{"formula": "C40 NbSi2", "xc": "r2SCAN+rVV10", "lattice constant a [Å]": 4.787, "lattice constant c [Å]": 6.573, "measured": "a = 4.819, c = 6.592 Å (hexagonal)"}